DFT results

crystal & symmetry & functional & mass per unit volume [g/cm³] & E$_{hull}$ (compound itself excluded from the hull) [meV/atom] & cohesion energy [eV atom⁻¹] & N(E$_F$) [per eV per atom] \\
\hline
Ti2AlB2 & P63/mmc & r2SCAN meta-GGA & 3.99 & 16 & 5.90 & 0.31 \\